Simulation summary

Q: What does r²SCAN molecular dynamics give for the recoil ejection of HfF from the surface of fluorinated monoclinic HfO2(-111), with 18.3 F per nm² (kick along the outward normal to the group HfF as a whole, which has 3 Hf-O and 4 Hf-F bonds to the surface and whose Hf lies 1.78 Å below the highest atom, 1.31 nm² cell at 0 K) (remark: not checked against measurements; it probably comes clear as an ion, and the cost of making it neutral is counted)?
A: The estimated residual outward kinetic energy of HfF3 after escape, for a recoil energy of 13.84 eV is 0.41 eV.